Within r²SCAN, a freestanding 2.34-nm-thick (001)-oriented thin film of TiSi2 (titanium disilicide) (Fddd, orthorhombic) (a < b < c, 11 atomic layers thick, T = 300 K, transport along [1-10], projected onto atomic spheres) is found to have a proportion of the total ballistic conductance G_bal on the Ti and Si atoms of plane 1 from the top of 11.6 %, a proportion of the total ballistic conductance G_bal on the Ti and Si atoms of plane 2 from the top of 6.6 %, a proportion of the total ballistic conductance G_bal on the Ti and Si atoms of plane 3 from the top of 8.3 %, a proportion of the total ballistic conductance G_bal on the Ti and Si atoms of plane 4 from the top of 8.4 %, a proportion of the total ballistic conductance G_bal on the Ti and Si atoms of plane 5 from the top of 8.2 % and a proportion of the total ballistic conductance G_bal on the Ti and Si atoms of plane 6 from the top of 9.3 %.
Within HSE06 on r2SCAN geometries, an O atom (bonded to 2 Ga and 1 Zn; to 1 In, 2 Ga and 1 Zn without the defect; 3.34 Å from the defect) at interstitial H (charge +1; as a hydroxyl; nearest metals Ga at 2.4 Å, Ga at 2.4 Å, In at 2.9 Å, In at 3.1 Å and Ga at 3.1 Å) in amorphous In-Ga-Zn oxide (In:Ga:Zn = 2:2:1) (remark: such values missed their lab check; a learned potential made the glass) is found to have a ¹⁷O C_Q of 4.59 MHz.
Within optB88-vdW//rev-vdW-DF2, the reaction 13/6 [Al(N(CH3)2)3]2(g) + TiBr4(g) → Al3Ti(s) + 4/3 AlBr3(g) + 13 CH3NCH2(g) + 13/2 H2(g) (remark: this method missed its lab check, putting depositions too far uphill) is found to have a ZPE-uncorrected reaction energy (electronic energies only) of 23.18 eV, a ΔG_rxn (200 °C, each gas at 1 bar) of 7.53 eV, a ΔG_rxn (300 °C, each gas at 1 bar) of 4.79 eV and a ΔG_rxn (400 °C, each gas at 1 bar) of 2.04 eV.
A C_O center in alpha-quartz silica (charge +1, spin 1/2, about C1 symmetry, nucleus: Si with 3 O at 1.58 to 1.86 Å and 1 C at 1.84 Å, part of the defect, 1.84 Å from the atom with the most spin) was studied in r2SCAN on HSE06 geometries (remark: this charge is never the stable one; the isotropic part lacks core polarization), where its A_iso(²⁹Si) equals 59.3 MHz and its ²⁹Si anisotropic hyperfine parameter b (with A∥ = a + 2b) equals -3.10 MHz.